* low-density a-InGaZnO₄ model with ρ = 5.24 g·cm⁻³, O atom (bonded to 2 Ga and 1 Zn; 2.93 Å from the defect) at interstitial H (charge -1; as H on metal; nearest metals Ga at 1.6 Å, Zn at 3.1 Å, Zn at 3.2 Å, Ga at 3.2 Å and Zn at 3.3 Å): DFT-r2SCAN (remark: such values missed their lab check; a learned potential made the glass; usually not the lowest form at this charge) quadrupole coupling C_Q of ¹⁷O 4.06 MHz, field-gradient asymmetry η 0.29